Simulation summary

Crystal, Case, Functional, Remark, Result
a-SiO2:OH (4.1 per nm²) with O-Ru(cymene)(chd·H)* from the O-H* + Ru(cymene)(chd) step, "reaction Ru(cymene)(chd·H)* + H2 → RuH(cymene)(chd·H)* + H* (with that H on an atom that held the fragment), surface cell area 1.45 nm²", rev-vdW-DF2//r2SCAN+rVV10, not checked against measurements; a lower path may exist; one patch of a glass that a learned potential made; the precursor's own reaction is doubtful; the slab has a lower form, activation barrier (from the adsorbed state) 1.06 eV; transition-state energy (relative to the separated reactants) 0.93 eV
bare W(110), "(cyclopentadienyl)tris(dimethylamido)hafnium adsorbed on a full inhibitor layer of (dimethylamino)dimethyl(octyl)silane (bound by SiMe2(nOct)(NMe2) → SiC11H26N* + CH3*; 1.3 per nm²), 1.48 nm² cell", transition-state theory on optB88-vdW//r2SCAN+rVV10, not checked against measurements; with estimated vibrations, Arrhenius activation energy of molecular desorption (250 °C) 1.10 eV; log10 of the rate constant of molecular desorption in s⁻¹ (150 °C) 6.0; log10 of the rate constant of molecular desorption in s⁻¹ (250 °C) 8.5; log10 of the rate constant of molecular desorption in s⁻¹ (350 °C) 10.2
bare Cu(111), "reaction [C2H5S]* + Ru(EtCp)2 → EtCp* + [C2H5S]Ru(EtCp) (Ru(EtCp)2 = bis(ethylcyclopentadienyl)ruthenium) at a full inhibitor layer of ethanethiol (bound by EtSH → C2H5S* + ½ H2; 6.1 per nm²), 1.48 nm² cell, gas at 10 Pa", transition-state theory on optB88-vdW//r2SCAN+rVV10, "not checked against measurements; a higher saddle may lie on the way; a surface atom is drawn up, over an unknown barrier; an inhibitor lifts off the surface, over an unknown barrier; from a constrained structure, not a true saddle; with estimated vibrations", "log10 of the net rate per site in s⁻¹, ignoring competing reactions (150 °C) -38.8; log10 of the net rate per site in s⁻¹, ignoring competing reactions (250 °C) -30.7; log10 of the net rate per site in s⁻¹, ignoring competing reactions (350 °C) -25.3"
amorphous HfO2 surface with an OH density of 6.7 nm⁻², "reaction O-H* + GaCl3 → O-GaCl2* + HCl at a full inhibitor layer of aniline (bound by aniline + OH* → C6H6N* + H2O; 4.2 per nm²), less one molecule per cell,, surface cell area 1.19 nm²", optB88-vdW//r2SCAN+rVV10, not checked against measurements; one patch of a glass that a learned potential made, "transition-state energy (relative to the separated reactants) -0.52 eV; activation barrier (from the adsorbed state) 0.67 eV; shift of the transition-state energy by the inhibitor (inhibited less uninhibited surface, each at its best site) 0.57 eV; reaction energy (from the separated reactants to the adsorbed products) -0.96 eV; reaction energy (from the separated reactants to the separated products) -0.58 eV"
bare (100) face of TiN, "reaction Ru(acac)2(CO)2 → C12H13O6Ru* + H* (by C-H scission, with the H going to the surface's N; Ru(acac)2(CO)2 = bis(acetylacetonato)dicarbonylruthenium) at a full inhibitor layer of aniline (bound by aniline → C6H6N* + ½ H2; 4.5 per nm²), 1.78 nm² supercell, gas pressure 10 Pa", transition-state theory on rev-vdW-DF2//r2SCAN+rVV10, "not checked against measurements; from a constrained structure, not a true saddle; with estimated vibrations", Arrhenius activation energy of the reaction from the adsorbed state (250 °C) 4.17 eV; log10 of the rate constant of the reaction from the adsorbed state in s⁻¹ (250 °C) -30.4; log10 of the reaction probability per collision (250 °C) -45.2
clean ruthenium (0001) surface, "reaction HfCl4 → HfCl4* (between the inhibitors) at a full inhibitor layer of ethanol (bound by EtOH → C2H5O* + ½ H2; 5.7 per nm²), surface cell area 1.57 nm²", optB88-vdW//r2SCAN+rVV10, "not checked against measurements; the inhibitors move aside, over an unknown barrier; the top may be a constrained point on the way into the layer", activation barrier (from the adsorbed state) 0.25 eV
"Mo(110), with half a layer of O in threefold hollows (2×1)", "reaction Ru(tmm)(CO)3 → RuC6H6O2* + CO* (Ru(tmm)(CO)3 = tricarbonyl(trimethylenemethane)ruthenium) at a full inhibitor layer of butanethiol (bound by BuSH → C4H9S* + ½ H2; 5.0 per nm²), less one molecule per cell,, 1.82 nm² cell", optB88-vdW//r2SCAN+rVV10, not checked against measurements; the reference layer relaxed to a lower form, reaction energy (from the separated reactants to the adsorbed products) 0.57 eV
amorphous Al2O3 surface with an OH density of 7.2 nm⁻² and chemisorbed O-Mo(PhEt)(PhEt·H)* formed when Mo(PhEt)2 reacts at O-H* with H transferred to one ethylbenzene ligand, "reaction Mo(PhEt)(PhEt·H)* + H2 → Mo(PhEt·H)(H2)* + PhEt, surface cell area 2.22 nm²", optB88-vdW//r2SCAN+rVV10, not checked against measurements; a lower path may exist; one patch of a glass that a learned potential made; the slab has a lower form, activation barrier (from the adsorbed state) 1.12 eV; transition-state energy (relative to the separated reactants) 1.04 eV
2×1 reconstruction of Si(100) with one NH2 and one H coadsorbed on each dimer and NH2 at the same end of every dimer in a row, "reaction N-H* + MoCl5 → N-MoCl4* + HCl, 1.18 nm² supercell, gas pressure 10 Pa", transition-state theory on optB88-vdW//r2SCAN+rVV10, not checked against measurements; other bonds change too; the adsorbed by-product has given its proton to another atom, Arrhenius activation energy of desorption of the gaseous product (250 °C) 0.58 eV; log10 of the rate constant of desorption of the gaseous product in s⁻¹ (250 °C) 10.8
"Co native oxide surface model: wurtzite CoO(0001), 5.7 OH/nm², all bridging", "reaction C6H11O* + H2O → C6H12O + OH* at a full inhibitor layer of 3-hexyne (bound by hexyne + H* → C6H11*; 2.8 per nm²), 1.40 nm² supercell, gas pressure 10 Pa", transition-state theory on HSE06-D3(BJ)//r2SCAN+rVV10, r2SCAN+rVV10 missed its lab check on layers' densities and losses; a higher saddle may lie on the way; includes a rearrangement of the surface; the top comes before the co-reactant splits, Arrhenius activation energy of the reaction from the adsorbed state (250 °C) 1.31 eV; log10 of the rate constant of the reaction from the adsorbed state in s⁻¹ (250 °C) 0.8